HISS run on Co2PdNi2(110) in I4/mmm, t_film = 7.2 Å finished: work function = 4.45 eV
rVV10 run on WMoTe4 in Cmm2, freestanding sheet, 2-layer-thick film finished: ionization potential = 4.92 eV
HSE run on Sc6O5 in C2/m finished: density of states within about 0.4 eV of the Fermi level = 0.384 states/eV per atom
GAM run on Ga6PAs5 in Pm, Bi substituting for As (BiAs) (site 3 of 5), on 1 of 10 sublattice sites (remark: doubtful: it includes the strain energy of another functional's geometry) finished: substitution energy = 1.37 eV
HSE run on Ni2SiO4 spinel, C substituting for Ni (CNi), on 1 of 16 sublattice sites finished: computed widest gap near the Fermi level = 3.634 eV, computed gap between filled and empty levels = 3.634 eV, net spin moment of the cell = 30 μB, largest spin moment on one atom = 1.746 μB
GGA-PBEsol run on LiYbO2, slab cut parallel to the (001) plane, thickness ~7 Å, Fe replacing the outermost Yb atoms finished: largest spin moment on one atom = 3.392 μB
GGA-PBEsol run on Mg4AgIn5, slab cut parallel to the (110) plane, thickness ~9 Å, Cd replacing the outermost In atoms (remark: doubtful: a label or description may not fit the structure that was computed) finished: distance from a replaced site to the nearest atom of the rest of the film = 2.946 Å
r2SCAN+rVV10 run on Sn2SSe3 in R-3m (remark: doubtful: it includes the strain energy of another functional's geometry) finished: energy of formation = -0.48 eV per atom